optB88-vdW//rev-vdW-DF2 predicts that Ru(C₂H₅)(CO)(ads) → Ru(C₂H₅)(ads) + CO(ads) on Ru(101̄5) (remark: the same calculation in rev-vdW-DF2 missed its lab check) has an activation energy from the adsorbed reactant of 0.15 eV.

r2SCAN+rVV10//rev-vdW-DF2 gives the reaction Mo(Cp)* → Mo* + (Cp)* on Mo(321) (remark: the same calculation in rev-vdW-DF2 missed its lab check) an activation energy from the adsorbed reactant of 0.43 eV.